Simulation summary

AlF6MnTl in Imma by r2SCAN+U → electron mass (along a) 0.81 m_e, electron mass (along b) 2.4 m_e, electron mass (along c) 3.0 m_e
Cs2O6PdSe2 in C2/m by r2SCAN → electron mass (along c) 0.61 m_e, electron mass (along b) 1.9 m_e, electron mass (normal to the bc plane) 29 m_e
Ag2CaF6Ni in Pmmn by r2SCAN+U → electron mass (along b) 0.54 m_e, electron mass (along a) 0.56 m_e, electron mass (along c) 0.56 m_e
Br3FPb2 in C2/m by r2SCAN+rVV10 → electron mass (at 4° from a) 0.38 m_e, electron mass (along b) 0.79 m_e, electron mass (at 4° from the normal to the ab plane) 2.0 m_e
BO3PSr3 in P63/mmc by r2SCAN → electron mass (in the ab plane) 0.34 m_e, electron mass (along c) 0.51 m_e
AlInTe4Zn in I-4 by r2SCAN+rVV10 → electron mass (in the ab plane) 0.35 m_e, electron mass (along c) 0.61 m_e
AlHgITe in P3m1 by r2SCAN+rVV10 → electron mass (in the ab plane) 0.27 m_e, electron mass (along c) 0.53 m_e
apatite-type Ba2FLa3O12Si3 by r2SCAN → electron mass (along c) 17 m_e
CdSn2O2BrCl in Cm by r2SCAN+rVV10 → electron mass (at 6° from a) 0.36 m_e, electron mass (along b) 0.47 m_e, electron mass (at 6° from the normal to the ab plane) 1.0 m_e
Li2MnS2 in Ibam by r2SCAN → electron mass (along c) 1.5 m_e, electron mass (along a) 1.6 m_e, electron mass (along b) 19 m_e
F6In2Sr in C2/c by r2SCAN → electron mass (at 3° from c) 0.68 m_e, electron mass (at 3° from the normal to the bc plane) 1.1 m_e, electron mass (along b) 5.9 m_e
Br8H2RbU in P-1 by r2SCAN+rVV10 → electron mass (at 13° from [1−10]) 7.2 m_e, electron mass (at 19° from [11−1]) 16 m_e, electron mass (at 19° from c) 31 m_e
F6RhRu in R-3 by r2SCAN → electron mass (in the ab plane) 24 m_e
Co2FeF6 in C2/m by r2SCAN+U → electron mass (along c) 21 m_e
CsGdBeTe3 in Cmcm by r2SCAN+rVV10 → electron mass (along a) 0.40 m_e, electron mass (along c) 1.4 m_e, electron mass (along b) 1.7 m_e
C15H12N2O6 in P-1 by r2SCAN+rVV10 → electron mass (at 14° from the normal to the bc plane) 8.9 m_e, electron mass (at 10° from b) 14 m_e
CH4BaN6O4 in P-1 by r2SCAN+rVV10 → electron mass (at 14° from [011]) 5.5 m_e, electron mass (at 14° from [110]) 17 m_e, electron mass (at 15° from [101]) 44 m_e
C16H17IN2O3 in P-1 by r2SCAN+rVV10 → electron mass (at 4° from [01−1]) 2.5 m_e, electron mass (at 6° from [111]) 12 m_e, electron mass (at 24° from the normal to the bc plane) 16 m_e
Cl2F8Sr in I422 by r2SCAN → electron mass (in the ab plane) 2.1 m_e, electron mass (along c) 1.6 m_e
Cd3NpO6 in R-3 by r2SCAN → electron mass (in the ab plane) 29 m_e, electron mass (along c) 19 m_e
CoIO6Ra in P312 by r2SCAN → electron mass (in the ab plane) 1.8 m_e, electron mass (along c) 6.8 m_e
BiCm3Sn4O14 in R-3m by r2SCAN → electron mass (in the ab plane) 0.54 m_e, electron mass (along c) 0.38 m_e
B12Cs2I12 in R-3 by r2SCAN+rVV10 → electron mass (in the ab plane) 0.90 m_e, electron mass (along c) 4.2 m_e
F6K2Th in Immm by r2SCAN → electron mass (along a) 2.5 m_e
C4H10I3NZr in P-1 by r2SCAN+rVV10 → electron mass (at 3° from a) 3.5 m_e, electron mass (at 5° from the normal to the ac plane) 7.7 m_e
EuB5O7F3 in Cmc21 by r2SCAN → electron mass (along b) 0.56 m_e, electron mass (along c) 0.64 m_e, electron mass (along a) 0.71 m_e
AgAsBaS4 in I-4 by r2SCAN+rVV10 → electron mass (in the ab plane) 2.7 m_e, electron mass (along c) 2.7 m_e
CoO5Te2 in Pbcn by r2SCAN+U → electron mass (along c) 0.66 m_e, electron mass (along b) 1.6 m_e, electron mass (along a) 1.9 m_e
Am2CaO9Ra3 in P-3m1 by r2SCAN → electron mass (in the ab plane) 18 m_e
CsNp2O7Sr in P4/mmm by r2SCAN → electron mass (in the ab plane) 1.8 m_e
Rb2Cr2UO10 in P-1 by r2SCAN → electron mass (at 4° from [1−11]) 42 m_e
Tl2ZnSnCl6 in P1 by r2SCAN+rVV10 → electron mass (at 15° from [011]) 0.53 m_e, electron mass (at 9° from a) 0.74 m_e, electron mass (at 12° from [01−1]) 3.1 m_e